bare GaN (10-10) substrate, surface Ga atom (bonded to 3 N, and to O of the adsorbate; level with the adsorbate-free surface's top heavy atom) beside intact adsorbed acetic acid, adsorption density 1.01 nm⁻²
functional: r²SCAN+rVV10
remark: at best metastable, as a reacted form is lower
d_min(Ga–N): 1.92 angstrom
longest Ga–N bond length: 1.98 angstrom
gallium–oxygen bond distance to the adsorbate: 1.85 angstrom